compound  case  method  remark  result
bare (110) face of tungsten  reaction Hf(NMe2)4 → Hf(NMe2)3* + NMe2* (Hf(NMe2)4 = tetrakis(dimethylamido)hafnium) at a full inhibitor layer of HCOOH (bound by HCOOH → CHO2* + ½ H2; 7.4 per nm²), A = 1.48 nm² per cell  optB88-vdW//r2SCAN+rVV10  not checked against measurements; from a constrained structure, not a true saddle; the inhibitors move aside, over an unknown barrier  saddle-point energy relative to the isolated reactants 2.46 eV; activation energy E_a referenced to the adsorbed state 3.74 eV; ΔE_TS, inhibited minus uninhibited surface, each at its best site 5.42 eV
model SiOCH: methylated a-SiO2, 2.8 Si-CH3 nm⁻², 1.4 OH nm⁻²  reaction RuCpEt(CO)2 → Ru(C5H5)Et(CO)* + CO (RuCpEt(CO)2 = dicarbonyl(cyclopentadienyl)(ethyl)ruthenium) at a full inhibitor layer of (dimethylamino)trimethylsilane (bound by SiMe3(NMe2) + H* → SiC3H9* + C2H7N; 0.7 per nm²), A = 1.45 nm² per cell  rev-vdW-DF2//r2SCAN+rVV10  not checked against measurements; an unconfirmed saddle; one patch of a glass that a learned potential made; the slab may have a lower form  saddle-point energy relative to the isolated reactants 1.84 eV; activation energy E_a referenced to the adsorbed state 2.40 eV; ΔE_TS, inhibited minus uninhibited surface, each at its best site 0.45 eV
bare Ru(0001)  reaction C5H7O2* + H2 → Hacac + H* at a full inhibitor layer of acetylacetone (enol) (bound by Hacac → C5H7O2* + ½ H2; 2.5 per nm²), 1.57 nm² cell  r2SCAN+rVV10  this method missed its lab check on layers' densities and losses  saddle-point energy relative to the isolated reactants -0.13 eV; largest on-path barrier, referenced to a local minimum along the path 0.63 eV; ΔE_rxn (separated reactants → adsorbed products) -0.20 eV; reaction energy between isolated reactants and isolated products 1.75 eV; reaction energy from the separated reactants to the separated products, with the surface annealed 1.42 eV; byproduct desorption energy, E_des 1.95 eV
amorphous GeO2  reaction Ge-O + H2O → Ge-OH + H-O of one molecule with one Ge-O bond, at one 1.75 Å bond picked for a low transition state, with the attacked Ge bonded to 4 O, and the leaving O to 2 Ge at an angle of 126° to the bond  PBE0-D3(BJ) on r2SCAN+rVV10 geometries  barely checked against measurements; a learned potential made the glass; probably about 0.2 eV too low, to judge by coupled cluster on molecules  E(TS) − E(free molecule) − E(empty glass) 0.03 eV; ΔE‡ relative to the molecule's lowest minimum beside the bond 0.64 eV
amorphous Al2O3 with 7.2 OH per nm²  reaction Mo(CO)6 → Mo(CO)5* + CO at a full inhibitor layer of 1,2,4-triazole (bound by triazole + OH* → C2H2N3* + H2O; 2.7 per nm²), 1.11 nm² cell  HSE06-D3(BJ)//r2SCAN+rVV10  not checked against measurements; one patch of a glass that a learned potential made; the slab has a lower form  saddle-point energy relative to the isolated reactants 0.75 eV; activation energy E_a referenced to the adsorbed state 1.60 eV; ΔE_rxn (separated reactants → adsorbed products) 0.25 eV; reaction energy between isolated reactants and isolated products 0.53 eV
bare (110) face of molybdenum  reaction GaMe3 → C3H8Ga* + H* (by C-H scission; GaMe3 = trimethylgallium) at a full inhibitor layer of butanethiol (bound by BuSH → C4H9S* + ½ H2; 5.9 per nm²), less one molecule per cell,, A = 1.54 nm² per cell  optB88-vdW//r2SCAN+rVV10  not checked against measurements; the top may be a constrained point on the way into the layer  saddle-point energy relative to the isolated reactants 0.57 eV; ΔE_TS, inhibited minus uninhibited surface, each at its best site 1.65 eV
bare TiN(100) surface  reaction Ru(EtCp)(dmpd) → Ru(EtCp)* + dmpd* (Ru(EtCp)(dmpd) = (2,4-dimethylpentadienyl)(ethylcyclopentadienyl)ruthenium) at a full inhibitor layer of butanethiol (bound by BuSH → C4H9S* + ½ H2; 5.6 per nm²), less one molecule per cell,, A = 1.78 nm² per cell  r2SCAN+rVV10  not checked against measurements; from a constrained structure, not a true saddle; the inhibitors move aside, over an unknown barrier; the reference layer relaxed to a lower form  saddle-point energy relative to the isolated reactants 7.97 eV; ΔE_TS, inhibited minus uninhibited surface, each at its best site 7.89 eV
amorphous HfO2 with 6.7 OH per 100 Å² of surface  reaction O-H* + Hf(MeCp)2Me2 → O-Hf(MeCp)2Me* + CH4 (Hf(MeCp)2Me2 = dimethylbis(methylcyclopentadienyl)hafnium) at a full inhibitor layer of (dimethylamino)trimethylsilane (bound by SiMe3(NMe2) + H* → SiC3H9* + C2H7N; 2.5 per nm²), A = 1.19 nm² per cell  ωB97M-V//r2SCAN+rVV10  not checked against measurements; a surface atom is drawn up, over an unknown barrier; an unconfirmed saddle; one patch of a glass that a learned potential made  saddle-point energy relative to the isolated reactants 1.68 eV; activation energy E_a referenced to the adsorbed state 2.57 eV; ΔE_TS, inhibited minus uninhibited surface, each at its best site 2.11 eV
amorphous Si3N4 with 4.3 NH2 and 4.3 NH per nm²  reaction N-H* + Ru(EtCp)2 → N-Ru(EtCp)* + EtCpH (Ru(EtCp)2 = bis(ethylcyclopentadienyl)ruthenium) at a full inhibitor layer of 1,2,4-triazole (bound by triazole + NH2* → C2H2N3* + NH3; 3.4 per nm²), 1.16 nm² cell  ωB97M-V//r2SCAN+rVV10  not checked against measurements; its edge-sharing tetrahedra may be unusually reactive; one patch of a glass that a learned potential made; the slab has a lower form  saddle-point energy relative to the isolated reactants 2.53 eV; activation energy E_a referenced to the adsorbed state 3.54 eV; ΔE_TS, inhibited minus uninhibited surface, each at its best site 0.54 eV; ΔE_rxn (separated reactants → adsorbed products) 1.15 eV; reaction energy between isolated reactants and isolated products 2.07 eV
amorphous WO3 surface bearing 4.1 OH groups per square nanometer, a model of the native oxide on W metal  reaction [C2H3O2]* + Ru(EtCp)2 → EtCp* + [C2H3O2]Ru(EtCp) (Ru(EtCp)2 = bis(ethylcyclopentadienyl)ruthenium) at a full inhibitor layer of acetic acid (bound by AcOH + OH* → C2H3O2* + H2O; 3.4 per nm²), A = 1.46 nm² per cell  optB88-vdW//r2SCAN+rVV10  not checked against measurements; from a constrained structure, not a true saddle; one patch of a glass that a learned potential made  saddle-point energy relative to the isolated reactants 1.75 eV; activation energy E_a referenced to the adsorbed state 2.93 eV
a-SiC:H with 42 at.% H (modeled as Si40C44H60)  reaction Si-CH3 + NH3 → Si-NH2 + CH4 of one molecule with one Si-CH3 bond, at one 1.86 Å bond picked for a low product, with the attacked Si bonded to 4 C, and the leaving C to 3 H and 1 Si at angles of 107°, 113° and 114° to the bond  r2SCAN on r2SCAN+rVV10 geometries  barely checked against measurements; the glass is a bond-switching model; probably about 0.2 eV too low, to judge by coupled cluster on molecules  E(TS) − E(free molecule) − E(empty glass) 3.21 eV; ΔE‡ relative to the molecule's lowest minimum beside the bond 2.57 eV
Si30C10O55H30 supercell representing OSG (SiCOH) with 1 terminal methyl per 3 Si  reaction Si-CH3 + H2O → Si-OH + CH4 of one molecule with one Si-CH3 bond, lowest value found among bonds of this type  PBE0-D3(BJ) on r2SCAN+rVV10 geometries  barely checked against measurements; the glass is a bond-switching model; probably about 0.2 eV too low, to judge by coupled cluster on molecules  E(TS) − E(free molecule) − E(empty glass) 1.54 eV
amorphous ZrO2  reaction Zr-O + NH3 → Zr-NH2 + H-O of one molecule with one Zr-O bond, at one 2.18 Å bond picked for a low product, with the attacked Zr bonded to 6 O, and the leaving O to 4 Zr at angles of 100°, 103° and 106° to the bond  PBE0-D3(BJ) on r2SCAN+rVV10 geometries  barely checked against measurements; a learned potential made the glass; other bonds change too; probably about 0.2 eV too low, to judge by coupled cluster on molecules; the search is unsure in glasses with a metal; the attacked bond doesn't fully break  E(TS) − E(free molecule) − E(empty glass) 1.70 eV; ΔE‡ relative to the molecule's lowest minimum beside the bond 1.79 eV
7 at.% F-doped silica glass (SiOF) modeled as Si36F8O68  reaction Si-F + HBr → Si-Br + HF of one molecule with one Si-F bond, single site chosen for low product energy, bond length: 1.58 Å, attacked Si coordination: 1 F + 3 O, leaving F coordination: 1 Si  r2SCAN on r2SCAN+rVV10 geometries  barely checked against measurements; the glass is a bond-switching model; probably about 0.2 eV too low, to judge by coupled cluster on molecules  E(TS) − E(free molecule) − E(empty glass) 1.76 eV; ΔE‡ relative to the molecule's lowest minimum beside the bond 1.94 eV
4H-SiC(0001) that is otherwise covered with H  reaction SiCl3CH3(g) → SiCl2CH3* + Cl* (dissociative adsorption) at two neighbouring top atoms (bare Si and bare Si), A = 0.98 nm² per surface cell  HSE06-D3(BJ)//r2SCAN+rVV10  r2SCAN+rVV10 missed its lab check on barriers; a spin crossing wasn't calculated; its electronic state is in doubt  energy of the transition state above the separated reactants -0.45 eV
bare (111) face of copper  reaction Ru(tmm)(CO)3 → Ru(tmm)(CO)2* + CO* (Ru(tmm)(CO)3 = tricarbonyl(trimethylenemethane)ruthenium) at a full inhibitor layer of benzotriazole (bound by benzotriazole → C6H4N3* + ½ H2; 4.7 per nm²), less one molecule per cell,, A = 1.48 nm² per cell  rev-vdW-DF2//r2SCAN+rVV10  not checked against measurements; the inhibitors move aside, over an unknown barrier  saddle-point energy relative to the isolated reactants 1.95 eV; activation energy E_a referenced to the adsorbed state 2.42 eV; ΔE_TS, inhibited minus uninhibited surface, each at its best site 2.02 eV; ΔE_rxn (separated reactants → adsorbed products) 1.91 eV
amorphous TiO2 with 4.1 OH per 100 Å² of surface  reaction O-H* + MoO2(acac)2 → O-MoO2(acac)* + Hacac (MoO2(acac)2 = bis(acetylacetonato)dioxomolybdenum), A = 1.46 nm² per cell  optB88-vdW//r2SCAN+rVV10  r2SCAN+rVV10 missed its lab check on barriers; a lower path may exist; one patch of a glass that a learned potential made; the saddle may be that of another motion  saddle-point energy relative to the isolated reactants -1.04 eV
amorphous InGaZnO4  reaction In-O + H2O → In-OH + H-O of one molecule with one In-O bond, at one 2.13 Å bond picked for a low transition state, with the attacked In bonded to 5 O, and the leaving O to 1 Ga and 2 In at angles of 94° and 120° to the bond  r2SCAN on r2SCAN+rVV10 geometries  barely checked against measurements; a learned potential made the glass; probably about 0.2 eV too low, to judge by coupled cluster on molecules; the search is unsure in glasses with a metal; the attacked bond doesn't fully break  E(TS) − E(free molecule) − E(empty glass) 0.26 eV
a-GeS2  reaction S-S + HF → S-F + H-S of one molecule with one S-S bond, at one 2.02 Å bond picked for a low product and as typical, with the attacked S bonded to 1 S and 1 Ge, and the leaving S to 1 S and 1 Ge at an angle of 105° to the bond  PBE0-D3(BJ) on r2SCAN+rVV10 geometries  barely checked against measurements; a learned potential made the glass; probably about 0.2 eV too low, to judge by coupled cluster on molecules  E(TS) − E(free molecule) − E(empty glass) 2.68 eV; ΔE‡ relative to the molecule's lowest minimum beside the bond 2.99 eV
amorphous SiO2 with one OH group to six Si (modelled as Si36O75H6)  reaction Si-OH + HCl → Si-Cl + H2O of one molecule with one Si-OH bond, at one 1.62 Å bond picked as typical, with the attacked Si bonded to 4 O, and the leaving O to 1 H and 1 Si at an angle of 122° to the bond  rev-vdW-DF2 on r2SCAN+rVV10 geometries  barely checked against measurements; the glass is a bond-switching model; probably about 0.2 eV too low, to judge by coupled cluster on molecules; leaves out any barrier to the bond's final parting  E(TS) − E(free molecule) − E(empty glass) 0.99 eV; ΔE‡ relative to the molecule's lowest minimum beside the bond 1.32 eV
Al(111) surface, no adsorbates or surface termination groups  reaction MoO2Cl2 → MoOCl2* + O* (dissociative adsorption), A = 1.10 nm² per surface cell  RPBE//r2SCAN+rVV10  r2SCAN+rVV10 missed its lab check on barriers; a barrierless path may exist; a higher saddle may lie on the way; a lower path may exist; other bonds change too; the saddle covers only a later part of the step  energy of the transition state above the separated reactants -1.10 eV; activation energy of the reverse reaction 1.11 eV